## a-HfO2 (6.7 OH/nm²), reaction O-[C3H9Si]* + Hf(NO3)4 → O-Hf(NO3)3* + [C3H9Si]NO3 at a full inhibitor layer of (dimethylamino)trimethylsilane (bound by SiMe3(NMe2) + H* → SiC3H9* + C2H7N; 2.5 per nm²), 1.19 nm² supercell, gas pressure 10 Pa
transition-state theory on optB88-vdW//r2SCAN+rVV10 results
remark: not checked against measurements; one patch of a glass that a learned potential made; with estimated vibrations
log10 of the net rate per site in s⁻¹ at 150 °C, ignoring competing reactions: -16.4
log10 of the net rate per site in s⁻¹ at 250 °C, ignoring competing reactions: -14.0
log10 of the net rate per site in s⁻¹ at 350 °C, ignoring competing reactions: -12.3

## bare W(110) surface, reaction ZrCp(NMe2)3 → C11H22N3Zr* + H* (by C-H scission; ZrCp(NMe2)3 = (cyclopentadienyl)tris(dimethylamido)zirconium) at a full inhibitor layer of butanethiol (bound by BuSH → C4H9S* + ½ H2; 6.1 per nm²), less one molecule per cell,, 1.48 nm² supercell
rev-vdW-DF2//r2SCAN+rVV10 results
remark: not checked against measurements; from a constrained structure, not a true saddle; the reference layer relaxed to a lower form
transition-state energy relative to the separated reactants: 4.74 eV
activation barrier from the adsorbed state: 5.29 eV
shift of the transition-state energy by the inhibitor, inhibited less uninhibited surface, each at its best site: 7.70 eV

## bare Pt(111) surface, reaction Ru(tmm)(CO)3 → Ru(tmm)(CO)2* + CO* (Ru(tmm)(CO)3 = tricarbonyl(trimethylenemethane)ruthenium) at a full inhibitor layer of butylphosphonic acid (bound by BuPO3H2 → PC4H10O3* + ½ H2; 4.8 per nm²), less one molecule per cell,, 1.67 nm² supercell
r2SCAN+rVV10 results
remark: the reference layer relaxed to a lower form
TS bond length of the reacting Ru–C pair: 2.38 Å
TS bond length of the reacting Ru–Pt pair: 2.77 Å
TS bond length of the reacting C–Pt pair: 1.88 Å

## a-MoO3 surface (4.1 OH nm⁻²) representing the native oxide of molybdenum, reaction Hf(NMe2)4 → Hf(NMe2)3* + NMe2* (Hf(NMe2)4 = tetrakis(dimethylamido)hafnium) at a full inhibitor layer of bis(dimethylamino)dimethylsilane (bound by SiMe2(NMe2)2 + H* → SiC4H12N* + C2H7N; 2.0 per nm²), less one molecule per cell,, 1.46 nm² supercell
HSE06-D3(BJ)//r2SCAN+rVV10 results
remark: not checked against measurements; in the adsorbed product the ligand only bridges to the surface; its electronic state is in doubt; one patch of a glass that a learned potential made
final-state energy with products adsorbed, relative to reactants at infinite separation: -1.29 eV

## a-SiO2 (4.1 OH/nm²), reaction [C8H17O3P]H* + HfCp(NMe2)3 → [C8H17O3P]Hf(C5H5)(NMe2)2* + HNMe2 (HfCp(NMe2)3 = (cyclopentadienyl)tris(dimethylamido)hafnium) at a full inhibitor layer of octylphosphonic acid (bound by OctPO3H2 + OH* → PC8H18O3* + H2O; 4.1 per nm²), 1.45 nm² supercell, gas pressure 10 Pa
transition-state theory on ωB97M-V//r2SCAN+rVV10 results
remark: not checked against measurements; from a constrained structure, not a true saddle; one patch of a glass that a learned potential made; the slab has a lower form; with estimated vibrations
Arrhenius activation energy for reaction from the adsorbed state (250 °C): 3.99 eV
log10 of the first-order rate constant for reaction of the adsorbed species, in s⁻¹, at 250 °C: -28.2
log10 of the reactive uptake coefficient at 250 °C: -40.9

## β-Si3N4(0001) with 6.0 Si-H/nm² and 6.0 NH/nm², reaction Si-H* + MoF6 → Si-F* + MoHF5, 1.50 nm² supercell, gas pressure 10 Pa
transition-state theory on optB88-vdW//r2SCAN+rVV10 results
remark: r2SCAN+rVV10 missed its lab check on sticking probabilities
base-10 logarithm of the reverse rate coefficient in s⁻¹ at 250 °C: 2.5
log10 of the reactive uptake coefficient at 250 °C: -8.4

## clean TiN(100), (dimethylamino)dimethyl(octyl)silane adsorbed, 1.78 nm² supercell
transition-state theory on optB88-vdW//r2SCAN+rVV10 results
remark: not checked against measurements; crowded by its periodic images
Arrhenius activation energy of molecular desorption at 250 °C: 1.85 eV
log10 of the molecular desorption rate constant in s⁻¹ at 150 °C: -0.5
log10 of the molecular desorption rate constant in s⁻¹ at 250 °C: 3.7
log10 of the molecular desorption rate constant in s⁻¹ at 350 °C: 6.6
log10 of the molecular desorption rate constant in s⁻¹ at 450 °C: 8.6

## bare Cu(111), bis(ethylcyclopentadienyl)ruthenium adsorbed on a full inhibitor layer of butyltrihydroxysilane (bound by Si(nBu)(OH)3 → SiC4H11O3* + ½ H2; 5.4 per nm²), less one molecule per cell,, 1.48 nm² cell, gas at 10 Pa
transition-state theory on rev-vdW-DF2//r2SCAN+rVV10 results
remark: not checked against measurements; the reference layer relaxed to a lower form; with estimated vibrations
log10 of the equilibrium fractional coverage by the intact molecule at 250 °C, ignoring reactions: -10.6

## hydroxylated (0001) surface of wurtzite ZnO with 5.6 bridging OH groups per nm², MoF6 adsorbed, 1.08 nm² supercell
r2SCAN+rVV10 results
remark: includes a rearrangement of the surface; the polar slab has an unscreened field
Δμ per cell on adsorption (positive for positive end outward): -1.56 e Å
ZPE correction to the adsorption energy: 0.09 eV
ΔS_ads (harmonic, 250 °C, 1 bar): -180 J/(mol K)

## bare Mo(110) surface, reaction MoO2Cl2 → MoO2Cl* + Cl* at a full inhibitor layer of CF3C2H4SH (bound by CF3C2H4SH → C3H4SF3* + ½ H2; 5.9 per nm²), 1.54 nm² supercell, gas pressure 10 Pa
transition-state theory on rev-vdW-DF2//r2SCAN+rVV10 results
remark: not checked against measurements; from a constrained structure, not a true saddle; its electronic state is in doubt; the inhibitors move aside, over an unknown barrier; the rate leaves out the wait in a deeper state, so may be far too fast; the top may be a constrained point on the way into the layer; with estimated vibrations
log10 of the net rate per site in s⁻¹ at 250 °C, ignoring competing reactions: -32.7
log10 of the net rate per site in s⁻¹ at 400 °C, ignoring competing reactions: -25.5
log10 of the net rate per site in s⁻¹ at 550 °C, ignoring competing reactions: -20.9

## amorphous Al2O3 with 7.2 OH per square nanometre, following O-H* + MoO2Br2 → O-MoO2Br* + HBr, H2 adsorbed, 1.11 nm² supercell
transition-state theory on rev-vdW-DF2//r2SCAN+rVV10 results
remark: not checked against measurements; one patch of a glass that a learned potential made; the slab has a lower form
log10 of the molecular desorption rate constant in s⁻¹ at 350 °C: 13.1
log10 of the molecular desorption rate constant in s⁻¹ at 450 °C: 13.1

## a-TiO2 (4.1 OH/nm²), HfCl4 adsorbed on a full inhibitor layer of trimethoxy(propyl)silane (bound by Si(nPr)(OMe)3 + H* → SiC5H13O2* + CH4O; 2.0 per nm²), 1.46 nm² supercell
transition-state theory on HSE06-D3(BJ)//r2SCAN+rVV10 results
remark: not checked against measurements; it binds more strongly between the inhibitors; one patch of a glass that a learned potential made; with estimated vibrations
log10 of the molecular desorption rate constant in s⁻¹ at 150 °C: 0.2
log10 of the molecular desorption rate constant in s⁻¹ at 250 °C: 3.6
log10 of the molecular desorption rate constant in s⁻¹ at 350 °C: 5.9

## amorphous WO3 with 4.1 OH per nm² (a model of tungsten's native oxide), H2O adsorbed on a full inhibitor layer of ethanol (bound by EtOH + OH* → C2H5O* + H2O; 3.4 per nm²), 1.46 nm² cell
ωB97M-V//r2SCAN+rVV10 results
remark: r2SCAN+rVV10 missed its lab check on layers' densities and losses; one patch of a glass that a learned potential made
molecular E_ads, negative for exothermic adsorption: -0.52 eV

## 4H-SiC(0001), with one OH on each top Si atom, reaction O-H* + Hf(OtBu)4 → O-Hf(OtBu)3* + tBuOH (Hf(OtBu)4 = tetrakis(tert-butoxo)hafnium), 1.80 nm² cell, gas at 10 Pa
transition-state theory on r2SCAN+rVV10 results
remark: this method missed its lab check on sticking probabilities; on the hexagonally stacked one of this polytype's two terraces
Arrhenius activation energy for reaction from the adsorbed state (250 °C): 0.41 eV
log10 of the first-order pre-exponential factor for reaction of the adsorbed species in s⁻¹ at 250 °C: 8.3
log10 of the first-order rate constant for reaction of the adsorbed species, in s⁻¹, at 250 °C: 4.4
base-10 logarithm of the reverse rate coefficient in s⁻¹ at 250 °C: 3.8
log10 of the reactive uptake coefficient at 250 °C: -7.5

## bare Ru(10-10) surface, reaction Ru(EtCp)2 → C14H17Ru* + H* (by C-H scission; Ru(EtCp)2 = bis(ethylcyclopentadienyl)ruthenium) at a full inhibitor layer of aniline (bound by aniline → C6H6N* + ½ H2; 3.3 per nm²), 0.92 nm² supercell, gas pressure 10 Pa
transition-state theory on r2SCAN+rVV10 results
remark: not checked against measurements; crowded by its periodic images; r2SCAN+rVV10's magnetism here may be an artefact; the inhibitors move aside, over an unknown barrier; with estimated vibrations
Arrhenius activation energy for reaction from the adsorbed state (250 °C): 2.04 eV
log10 of the first-order pre-exponential factor for reaction of the adsorbed species in s⁻¹ at 250 °C: 13.6
log10 of the first-order rate constant for reaction of the adsorbed species, in s⁻¹, at 250 °C: -6.0

## amorphous Ta2O5 with 4.7 OH per nm², carrying the product of O-H* + Ru(EtCp)(NC4H4) → O-Ru(EtCp)* + pyrrole, reaction Ru(EtCp)* + H2 → RuH(EtCp)* + H* (with that H on an atom that held the fragment), 1.27 nm² cell
HSE06-D3(BJ)//r2SCAN+rVV10 results
remark: not checked against measurements; one patch of a glass that a learned potential made; the slab has a lower form
activation barrier from the adsorbed state: 1.27 eV
transition-state energy relative to the separated reactants: 0.90 eV
final-state energy with products adsorbed, relative to reactants at infinite separation: 0.48 eV

## Si0.5Ge0.5(100) terminated with OH on the Si atom and H on the Ge atom of every dimer, on alternate sides of the row, reaction O-[C3H9Si]* + HfCl4 → O-HfCl3* + [C3H9Si]Cl at a full inhibitor layer of (dimethylamino)trimethylsilane (bound by SiMe3(NMe2) + H* → SiC3H9* + C2H7N; 3.3 per nm²), 1.22 nm² supercell
rev-vdW-DF2//r2SCAN+rVV10 results
remark: not checked against measurements; one random arrangement of the alloy
final-state energy with products adsorbed, relative to reactants at infinite separation: 1.94 eV
overall reaction energy, separated reactants to separated products: 0.09 eV

## hydroxylated hexagonal La2O3(0001), with 10.0 OH per nm², reaction O-H* + Hf(NMe2)4 → O-Hf(NMe2)3* + HNMe2 (Hf(NMe2)4 = tetrakis(dimethylamido)hafnium) at a full inhibitor layer of butanethiol (bound by BuSH + OH* → C4H9S* + H2O; 5.8 per nm²), 1.20 nm² cell, gas at 10 Pa
transition-state theory on rev-vdW-DF2//r2SCAN+rVV10 results
remark: not checked against measurements; from a constrained structure, not a true saddle; the final products' energy is unknown; the slab has a lower form; the surface has many forms, and lower ones may exist; with estimated vibrations
log10 of the net rate per site in s⁻¹ at 150 °C, ignoring competing reactions: -138.2
log10 of the net rate per site in s⁻¹ at 250 °C, ignoring competing reactions: -113.3
log10 of the net rate per site in s⁻¹ at 350 °C, ignoring competing reactions: -96.4

## OH-terminated wz-CoO(0001), 5.7 bridge-bonded OH per nm², a model for cobalt's native oxide, reaction MoCl5 → MoCl4* + Cl* at a full inhibitor layer of 3-hexyne (bound by hexyne + H* → C6H11*; 2.8 per nm²), 1.40 nm² supercell, gas pressure 10 Pa
transition-state theory on HSE06-D3(BJ)//r2SCAN+rVV10 results
remark: not checked against measurements; from a constrained structure, not a true saddle; its electronic state is in doubt; the adsorbed precursor is ionized, so this holds only at about one per cell; the product can fall back, so it assumes a further step that takes 1 s; with estimated vibrations
log10 of the net rate per site in s⁻¹ at 250 °C, ignoring competing reactions: -9.1
log10 of the net rate per site in s⁻¹ at 400 °C, ignoring competing reactions: -9.9
log10 of the net rate per site in s⁻¹ at 550 °C, ignoring competing reactions: -10.5

## model Ru native oxide: disordered RuO2 overlayer on Ru(0001), 3.8 OH per nm², reaction C4H9S* + H2O → BuSH + OH* at a full inhibitor layer of butanethiol (bound by BuSH + OH* → C4H9S* + H2O; 3.8 per nm²), 1.57 nm² supercell
r2SCAN+rVV10 results
remark: this method missed its lab check on layers' densities and losses; a higher saddle may lie on the way; a structure isn't fully relaxed; one patch of a glass that a learned potential made
transition-state energy relative to the separated reactants: 1.01 eV

## hydroxylated rutile-type SnO2(110) with 4.7 μ1-OH and 4.7 μ2-OH per nm², bis(ethylcyclopentadienyl)ruthenium adsorbed on a full inhibitor layer of (dimethylamino)trimethylsilane (bound by SiMe3(NMe2) + H* → SiC3H9* + C2H7N; 2.3 per nm²), less one molecule per cell,, 1.29 nm² supercell
HSE06-D3(BJ)//r2SCAN+rVV10 results
remark: not checked against measurements; sensitive to the slab's thickness
molecular E_ads, negative for exothermic adsorption: -1.01 eV

## pristine NiSi(010) in the Pnma setting, where b is the smallest lattice parameter, tricarbonyl(trimethylenemethane)ruthenium adsorbed on a full inhibitor layer of butanethiol (bound by BuSH → C4H9S* + H*; 4.4 per nm²), less one molecule per cell,, 1.13 nm² supercell, gas pressure 10 Pa
transition-state theory on r2SCAN+rVV10 results
remark: not checked against measurements; a better pose may have been missed; the reference layer relaxed to a lower form; the slab has a lower form; with estimated vibrations
log10 of the equilibrium fractional coverage by the intact molecule at 250 °C, ignoring reactions: -11.4